Calculated properties

## gas-phase reaction InMe2Cl + NH3 → InMeCl(NH2) + CH4
PBE0-D3(BJ) results
remark: not checked against measurements
reaction enthalpy at 298 K: -27.4 kJ/mol
reaction entropy at 298 K and 1 bar: -4 J/(mol K)

## cyclo[CCCCHCHCH]* → CCHCHCHCC* on Mo(321)
harmonic transition-state theory on rev-vdW-DF2 results
remark: this method missed its lab check on barriers; the barrier may be too low, as DFT didn't follow the whole path
log10 of the forward rate constant in s⁻¹ (200 °C): 7.9
log10 of the forward rate constant in s⁻¹ (300 °C): 8.8
log10 of the forward rate constant in s⁻¹ (400 °C): 9.4
log10 of the backward rate constant in s⁻¹ (300 °C): 0.6

## polar orthorhombic (Pca21) ZrO2 with Y on 6.25% of the cation sites and compensating vacancies on 1.56% of the O sites, (001) film at 0% biaxial strain, one quasi-random Zr30Y2O63 cell, single domain, axis 1 the long one and 3 along the polarization as counted from fluorite
LDA results
remark: not checked against measurements
elastic constant C44: 80 GPa
elastic constant C55: 80 GPa
elastic constant C66: 114 GPa

## N-vacancy defect near the interface between SiO<sub>2</sub> and GaN(1-100), GaN side of interface 2, d = 0.6 Å, NN = 3 Ga + 1 Si
r2SCAN results
remark: one site in one model; the defect moves or rebonds away from this site; the same calculation in HSE06 missed its lab check
effective correlation energy U (charge 0): -0.04 eV